First-principles data

With RPBE//PBE0-D3(BJ), we obtain for the gas-phase reaction Al(C2H5)2(EtCp) → Al(C2H5)2(CH3) + cyclo[C(CH2)CHCHCHCH] (remark: the same calculation in ωB97M-V missed its lab check on main-group barriers; a bond opens before this saddle, over an unknown barrier) a one-step enthalpy of activation, 298 K of 162.3 kJ mol⁻¹.
With PBE0-D3(BJ), we obtain for the gas-phase reaction NbO(NMe2)3 → Nb(O)H(NMe2)2 + MeN=CH2 (remark: not checked against measurements; the saddle lies below the separated products) a Δ‡H at 298 K (one step) of 193.4 kJ mol⁻¹ and an entropy of activation at 298 K and 1 bar (one step) of 1 J/(mol K).
Calculations on the gas-phase reaction MoOBr3 + NH3 → MoOBr2(NH2) + HBr with ωB97M(2)//PBE0-D3(BJ) (remark: not checked against measurements; the barrier from the reactants' complex may be much higher) yield a one-step barrier height in enthalpy at 298 K with respect to the free reactants of 54.3 kJ mol⁻¹.
Calculations on the gas-phase reaction HfI4 + Si(NH2)4 → Hf(NH2)I3 + SiI(NH2)3 (second reactant: a molecular model of an amino group; surface modeled: silicon nitride) with PW6B95-D3(BJ)//ωB97X-D3(BJ) (remark: not checked against measurements; the saddle lies below the separated products; another of the model's groups binds in the highest saddle, which may lie too low) yield an enthalpy barrier at 298 K with respect to the free reactants on the singlet potential energy surface of -51.9 kJ mol⁻¹.
Calculations on the gas-phase reaction Sc(nPr)3 → ScH(nPr)2 + propene with ωB97M-V//PBE0-D3(BJ) (remark: not checked against measurements; the saddle lies below the separated products) yield a Δ‡H at 298 K (one step) of 72.7 kJ mol⁻¹, a Gibbs free energy of activation at 298 K and 1 bar (one step) of 71 kJ mol⁻¹, a Gibbs free energy of activation at 500 K and 1 bar (one step) of 71 kJ mol⁻¹ and a Gibbs free energy of activation at 700 K and 1 bar (one step) of 72 kJ mol⁻¹.
Calculations on the gas-phase reaction ZrI4 + H2S → ZrI3(SH) + HI with CCSD(T)//PBE0-D3(BJ) (remark: not checked against measurements; the barrier from the reactants' complex may be much higher) yield a one-step barrier height in enthalpy at 298 K with respect to the free reactants of 68.7 kJ mol⁻¹.
Calculations on the oxidative addition reaction RhCl(CO)2 + CH3CH2I → Rh(C2H5)ClI(CO)2 in the gas phase with PW6B95-D3(BJ)//ωB97X-D3(BJ) (remark: the same calculation in ωB97M-V missed its lab check on activation energies; backside and radical paths weren't searched) yield an enthalpy barrier at 298 K with respect to the free reactants on the singlet potential energy surface of 2.4 kJ mol⁻¹.
With PBE0-D3(BJ)//ωB97X-D3(BJ), we obtain for the gas-phase ligand exchange SiH3N(CH3)2 + Zn(C2H5)2 → SiH3CH2CH3 + Zn(N(CH3)2)(C2H5) (remark: not checked against measurements) an enthalpy barrier at 298 K with respect to the free reactants on the singlet potential energy surface of 58.2 kJ mol⁻¹.
Calculations on the gas-phase reaction CH3CH2OH + SiCl(OSiH3)3 → HCl + Si(OSiH3)3(OCH2CH3) (second reactant: a molecular model of a chloride; surface modeled: silica) with PW6B95-D3(BJ)//ωB97X-D3(BJ) (remark: not checked against measurements) yield an enthalpy barrier at 298 K with respect to the free reactants on the singlet potential energy surface of 37.8 kJ mol⁻¹.
Calculations on the gas-phase reaction Zr(NMe2)3(NiPr2) → ZrH(NMe2)3 + iPrN=CMe2 with r2SCAN-D4//PBE0-D3(BJ) (remark: not checked against measurements; the saddle lies below the separated products) yield a Δ‡H at 298 K (one step) of 146.2 kJ mol⁻¹.
With r2SCAN-D4//ωB97X-D3(BJ), we obtain for the gas-phase protolysis Ga(C2H5)3 + CH3OH → Ga(C2H5)2(CH3O) + C2H6 (remark: the same calculation in ωB97M-V missed its lab check on activation energies) an enthalpy barrier at 298 K with respect to the free reactants on the singlet potential energy surface of 11.0 kJ mol⁻¹.
Calculations on the gas-phase reaction SeH(NEt2) → Se + HNEt2 with PBE0-D3(BJ) (remark: not checked against measurements; the products need a change of spin) yield a Δ‡H at 298 K (one step) of 130.9 kJ mol⁻¹ and an entropy of activation at 298 K and 1 bar (one step) of 0 J/(mol K).